GGA-PBEsol predicts that RbKAu4P2 [I-4] has an E_f of -0.33 eV atom⁻¹.
HSE predicts that In2Al4N5As [Cm] has an E_f of -0.69 eV atom⁻¹.